[r2SCAN] MnCoSn4 (space group I422, #97): D_calc = 8.38 g cm⁻³, ΔE vs. competing phases = 126 meV per atom, atomisation energy per atom = 3.44 eV atom⁻¹, total density of states (TDOS) at EF = 0.26 per eV per atom
[r2SCAN] Lu2MgTe4 (space group Fd-3m): D_calc = 6.18 g cm⁻³, ΔE vs. competing phases = 0 meV per atom, atomisation energy per atom = 4.19 eV atom⁻¹
[r2SCAN] BaGd2ZnO5 (space group Pnma, #62): D_calc = 7.71 g cm⁻³, ΔE vs. competing phases = -1 meV per atom, atomisation energy per atom = 5.95 eV atom⁻¹
[r2SCAN] HfMo2Al4 (space group I4/mmm, #139): D_calc = 6.99 g cm⁻³, ΔE vs. competing phases = 45 meV per atom, atomisation energy per atom = 4.93 eV atom⁻¹, total density of states (TDOS) at EF = 0.43 per eV per atom
[r2SCAN] Ti3SnO8 (space group P2, #3): D_calc = 5.07 g cm⁻³, ΔE vs. competing phases = 23 meV per atom, atomisation energy per atom = 6.26 eV atom⁻¹
[r2SCAN] Y3MgIn (space group Cmcm, #63): D_calc = 4.77 g cm⁻³, ΔE vs. competing phases = 11 meV per atom, atomisation energy per atom = 3.63 eV atom⁻¹, total density of states (TDOS) at EF = 0.60 per eV per atom
[r2SCANh] Ag4Ga3Sb(SO4)8 (space group Cm, #8), no spin: D_calc = 4.11 g cm⁻³
[r2SCAN] NaIr2O6 (space group P-31m): D_calc = 7.16 g cm⁻³, ΔE vs. competing phases = 30 meV per atom, atomisation energy per atom = 4.55 eV atom⁻¹, total density of states (TDOS) at EF = 0.10 per eV per atom